First-principles data

| compound | space group | functional | remark | formation energy per atom [eV/atom] |
|---|---|---|---|---|
| hexagonal CeOF | P63/mmc | SevenNet-l3i5 (machine-learned potential) | - | -3.28 |
| LaAuGa2Al4 | P4/mmm | PBEsol | - | -0.50 |
| post-perovskite MnGeO3 | - | PBEsol | not the ground state | -1.52 |
| Fe5Pt4Mn | P4/mmm | LDA | doubtful: it includes the strain energy of another functional's geometry | -0.04 |
| orthorhombic AgAu2Sn | Cmc21 | r2SCAN | - | 0.01 |
| monoclinic Na3RuF7 | Cm | r2SCAN | doubtful: it includes the strain energy of another functional's geometry | -2.56 |
| rhombohedral Ni3Tl2SeS | R3m | BEEF-vdW | - | -0.23 |
| MgZn2SeTe2 | Immm | SevenNet-0 (machine-learned potential) | - | -0.49 |
| rhombohedral ZnInPTe | R3m | N12 | - | -0.28 |
| monoclinic C8H19AlCl2N2 | P21 | rev-vdW-DF2 | doubtful: it includes the strain energy of another functional's geometry | -0.31 |
| trigonal Hf4MoS8Te2 | P3m1 | HSE06 | doubtful: it includes the strain energy of another functional's geometry | -1.34 |
| orthorhombic Sn3Si | Imm2 | SevenNet-l3i5+D3(BJ) (machine-learned potential) | - | 0.10 |
| orthorhombic Ag3NbSeTe3 | Ima2 | HSE06 | - | -0.41 |
| MoW2S8 | P-3m1 | HSE06+D3(BJ) | doubtful: it includes the strain energy of another functional's geometry | -0.16 |
| tetragonal Hf7Mo | I4/mmm | PBEsol | - | 0.11 |
| tetragonal CoPt4Ni3 | I4/mmm | r2SCAN | - | -0.14 |